Calculated properties

1. In7FeSe8 [P3m1], close pair: PBEsol+SOC total spin moment per cell 7.992 Bohr magnetons, largest local magnetic moment (spin contribution) 3.266 Bohr magnetons, maximum absolute local orbital moment 0.145 Bohr magnetons
2. (100) SrCaGe surface [P4/nmm], slab thickness = 22.0 Å: HSE06 hybrid DFT conduction band minimum below the vacuum level 2.41 eV
3. BaVSnF6 [P1], neutral Sn interstitial, 27-atom supercell: HSE06 hybrid DFT computed E_LUMO − E_HOMO 1.314 eV, total spin moment per cell 9 Bohr magnetons, largest local magnetic moment (spin contribution) 2.587 Bohr magnetons
4. Ti4Fe2As3 [Amm2]: HSE06 hybrid DFT D(E) averaged from about 0.4 eV below to about 0.4 eV above EF 0.368 states/eV per atom, spin polarization around the Fermi energy -15.19 %, largest local magnetic moment (spin contribution) 2.823 Bohr magnetons